DFT results

Calculations on SnGeSe4 (P2221) (2 + 2 superlattice) with r²SCAN yield a volume of 30 Å³/atom.
With HSE03+SOC, we obtain for tetragonal LiCu$_3$ (No. 139) a density of electronic states g(E) within roughly 0.4 eV on either side of the Fermi level of 0.243 states/eV per atom.